lutetium nickel phosphide (LuNi2P2) (P-3m1) by HSE06 => calculated bandgap 0.00 eV
BaAu2SnTe4 (I222) by PBEsol+D3 (remark: doubtful: the gap is so narrow that the bands may be crossed or inverted) => calculated bandgap 0.14 eV
Cd3Pb2STe4 (R3m) by r²SCAN => calculated bandgap 0.79 eV
tantalum manganese silicide (Ta2Mn3Si) (R-3m) by PBEsol+SOC => calculated bandgap 0.00 eV